{"compound": "RuAl", "space_group": "Pm-3m", "system": "randomly placed S atoms on Al sites, 2.8 per 100 lattice sites, or 6% of the Al sites", "method": "DFT-PBEsol", "density of states at the Fermi level [states/(eV atom)]": 0.73}